First-principles data

[PBEsol at r2SCAN's lattice] 4H-SiC (P63mc), F on C's site next to a vacancy of Si, 4H polytype, charge -2, C1 but nearly Cs symmetry: F-Si bond distance at the defect site = 1.648 Å
[r2SCAN with half a core hole] non-crystalline In–Ga–Zn oxide with [In]:[Ga]:[Zn] = 2:3:1, O atom (neighbours Ga at 1.85 Å (which has 5 O), Ga at 1.87 Å (5 O), In at 2.21 Å (5 O)), quenched, defect-free, sample ID 8, 1 eV broadening applied, energy calibrant: measured ZnO peak (remark: not checked against measurements; a learned potential made the glass): O K-edge XAS peak cross-section (1st of 3 peaks) = 0.86 Mb, cross section at the 2nd of 3 maxima in the O K-edge NEXAFS = 1.61 Mb, O K-edge absorption cross section at the 3rd of 3 peaks = 0.36 Mb